Computed values

We ran DFT (PBEsol) on Bi-doped m-Hf0.5Zr0.5O2 (P21/c), 18.8 cat% Bi, with 4.69% compensating O vacancies (fully relaxed Hf13Zr13Bi6O61 supercell, one special quasi-random structure) and found that its ⟨ε^S⟩, static relative permittivity is 22.1, its lowest principal static κ at fixed strain is 19.6, its intermediate principal value of the clamped static dielectric tensor is 22.2 and its highest principal static k value at fixed strain is 24.6.

We ran r2SCAN meta-GGA on HfO2 in the tetragonal P42/nmc structure with Yb replacing 12.5% of the cations, charge-balanced by vacancies on 3.12% of the O sites (fully relaxed Hf28Yb4O62 supercell, one special quasi-random structure) (remark: the same calculation in r2SCAN+rVV10 missed its lab check; the tetragonal cell is distorted, and is tetragonal only on average; the cell is held, and may deform if free; nearer to cubic than to tetragonal) and found that its ⟨ε^S⟩, static relative permittivity is 26.3, its lowest principal static κ at fixed strain is 24.4, its intermediate principal value of the clamped static dielectric tensor is 25.6 and its highest principal static k value at fixed strain is 29.0.

When monoclinic (P21/c) HfO2 with Gd on 12.5% of the cation sites and compensating vacancies on 3.12% of the O sites (clamped to the polar phase's (001) plane at 0% biaxial strain, in its own lowest orientation, one quasi-random Hf28Gd4O62 cell) is calculated with DFT (PBEsol) (remark: not checked against measurements), the ⟨ε^S⟩, static relative permittivity is 18.2, the clamped out-of-plane static dielectric constant with the long axis normal to the film and the 2-fold axis in-plane is 15.8, the orientationally averaged ε_∞ is 4.86, the lowest principal static κ at fixed strain is 15.6, the intermediate principal value of the clamped static dielectric tensor is 19.1 and the highest principal static k value at fixed strain is 19.8.

When polar orthorhombic (Pca21) HfO2 with In on 18.8% of the cation sites and compensating vacancies on 4.69% of the O sites (stress-free, one quasi-random Hf26In6O61 cell) is calculated with DFT-LDA (remark: the polar phase is strongly distorted), the ⟨ε^S⟩, static relative permittivity is 25.7, the static relative permittivity ε_r along the long axis a at constant strain is 20.2, the static dielectric constant along b at fixed strain is 23.4 and the clamped static relative permittivity along the polar axis c is 33.5.

We ran DFT (PBEsol) on o-Hf0.5Zr0.5O2 (Pca2₁, polar) ((011) epitaxial film, 0% biaxial strain, alloy modeled by one Hf16Zr16O64 SQS) (remark: not checked against measurements) and found that its ⟨ε^S⟩, static relative permittivity is 24.2, its static dielectric constant normal to the film at fixed strain is 25.7, its orientationally averaged ε_∞ is 5.33, its static relative permittivity ε_r along the long axis a at constant strain is 21.3, its static dielectric constant along b at fixed strain is 26.8 and its clamped static relative permittivity along the polar axis c is 24.6.

We ran HSE06 hybrid DFT on monoclinic P21/c HfO2 co-doped with Gd (6.25%) and Nb (6.25%) on the cation sublattice (fully relaxed Hf28Gd2Nb2O64 supercell, one special quasi-random structure) and found that its ⟨ε^S⟩, static relative permittivity is 18.3, its lowest principal static κ at fixed strain is 15.0, its intermediate principal value of the clamped static dielectric tensor is 19.0 and its highest principal static k value at fixed strain is 20.8.

When anatase TiO2 with 1 Sn for Ti in 8 formula units ((101) film at -2% biaxial strain, space group Cm, the ideal anatase cell's axes, single domain at 0 K and fixed strain) is calculated with DFT-LDA (remark: the same calculation in r2SCAN+rVV10 missed its lab check), the mean static dielectric constant ε_0 is 36.6, the static dielectric constant perpendicular to the film is 53.5, the static dielectric constant along a is 53.2, the b-axis static dielectric constant is 34.7 and the static dielectric constant along c is 21.9.

When polar orthorhombic (Pca21) ZrO2 with Lu on 6.25% of the cation sites and compensating vacancies on 1.56% of the O sites ((001) film at +2% biaxial strain, one quasi-random Zr30Lu2O63 cell) is calculated with r2SCAN+rVV10 (remark: not checked against measurements), the ⟨ε^S⟩, static relative permittivity is 27.1, the static dielectric constant normal to the film at fixed strain is 29.0, the orientationally averaged ε_∞ is 4.97, the static relative permittivity ε_r along the long axis a at constant strain is 22.2, the static dielectric constant along b at fixed strain is 30.2 and the clamped static relative permittivity along the polar axis c is 29.0.

We ran DFT (PBEsol) on a rutile TiO2 supercell (16 formula units) with 1 Sn substituting for Ti (stress-free, space group Cm, the ideal rutile cell's axes a ≤ b, single domain at 0 K and fixed strain) (remark: the same calculation in r2SCAN+rVV10 missed its lab check; a very soft mode makes the permittivity uncertain along one axis; functionals disagree over twofold along one direction; functionals disagree on whether it's polar; the cell is polar, so this may be a frozen ferroelectric's response; undoped rutile TiO2 comes out much too soft) and found that its mean static dielectric constant ε_0 is 1170, its static dielectric constant along a is 580, its b-axis static dielectric constant is 570 and its static dielectric constant along c is 2350.

We ran DFT-LDA on polar orthorhombic (Pca21) HfO2 with Sc on 9.38% of the cation sites and P on 9.38% of the cation sites (stress-free, one quasi-random Hf26Sc3P3O64 cell) and found that its ⟨ε^S⟩, static relative permittivity is 21.2, its static relative permittivity ε_r along the long axis a at constant strain is 19.4, its static dielectric constant along b at fixed strain is 21.6 and its clamped static relative permittivity along the polar axis c is 22.5.

We ran HSE06 hybrid DFT on tetragonal P42/nmc HfO2 with Sn substituting 12.5% of the cations (fully relaxed Hf28Sn4O64 supercell, one special quasi-random structure) (remark: the same calculation in r2SCAN+rVV10 missed its lab check; the tetragonal cell is distorted, and is tetragonal only on average) and found that its ⟨ε^S⟩, static relative permittivity is 36.0, its lowest principal static κ at fixed strain is 17.0, its intermediate principal value of the clamped static dielectric tensor is 40.4 and its highest principal static k value at fixed strain is 50.6.

We ran DFT (PBEsol) on rock-salt MgO with 3 Be for Mg in 16 formula units (one quasi-random cell, stress-free, space group P1, pseudocubic axes a ≤ b ≤ c, single domain at 0 K and fixed strain) (remark: the same calculation in r2SCAN+rVV10 missed its lab check; r2SCAN+rVV10 misses the rise in permittivity seen in real (Be,Mg)O films) and found that its mean static dielectric constant ε_0 is 10.2, its static dielectric constant along a is 10.2, its b-axis static dielectric constant is 10.8 and its static dielectric constant along c is 9.74.

We ran r2SCAN meta-GGA on o-ZrO2 (Pca2₁, polar) ((001) film, ε_xx = ε_yy = -3%) (remark: not checked against measurements) and found that its ⟨ε^S⟩, static relative permittivity is 23.3, its static dielectric constant normal to the film at fixed strain is 26.1, its orientationally averaged ε_∞ is 5.06, its static relative permittivity ε_r along the long axis a at constant strain is 20.0, its static dielectric constant along b at fixed strain is 23.9 and its clamped static relative permittivity along the polar axis c is 26.1.

When Hf0.5Zr0.5O2 in the tetragonal P42/nmc structure with Ca replacing 3.12% of the cations, charge-balanced by vacancies on 1.56% of the O sites (epitaxially strained to the (111) plane of the polar phase at -1% biaxial strain, in its own lowest-energy orientation, single Zr16Hf15CaO63 SQS) is calculated with DFT (PBEsol) (remark: the same calculation in r2SCAN+rVV10 missed its lab check; the tetragonal cell is distorted, and is tetragonal only on average), the ⟨ε^S⟩, static relative permittivity is 32.5, the static ε^S_33 in the film frame, fourfold axis at ~55° to the film normal is 30.5, the lowest principal static κ at fixed strain is 23.2, the intermediate principal value of the clamped static dielectric tensor is 32.5 and the highest principal static k value at fixed strain is 41.6.

When an anatase cell of 8 TiO2 units in which barium replaces 2 of the titanium atoms and 2 oxygen atoms are missing (lowest-energy config. found, stress = 0, SG P-1, ideal anatase axes, a ≤ b, single domain, const. strain, T = 0 K) is calculated with DFT (PBEsol) (remark: the same calculation in r2SCAN+rVV10 missed its lab check; the anatase cell is probably only metastable), the mean static dielectric constant ε_0 is 16.6, the static dielectric constant along a is 18.7, the b-axis static dielectric constant is 13.3 and the static dielectric constant along c is 17.6.

When a rutile TiO2 supercell (8 formula units) with 1 Hf substituting for Ti (pseudomorphic (110) layer on SnO2, SG Cm, ideal rutile axes a ≤ b, monodomain, 0 K, const. strain) is calculated with DFT-LDA (remark: the same calculation in r2SCAN+rVV10 missed its lab check; functionals give different space groups; for one orientation of the dopants; the cell is polar, so this may be a frozen ferroelectric's response; undoped rutile TiO2 comes out much too soft), the mean static dielectric constant ε_0 is 124, the static dielectric constant perpendicular to the film is 90.1, the static dielectric constant along a is 78.4, the b-axis static dielectric constant is 78.4 and the static dielectric constant along c is 214.